Compound	Space group	Case	Theory	Calculated minimum vertical band gap [eV]
C2H4N4	P2_1/c	P = 1 GPa	evGW0@PBEsol	7.999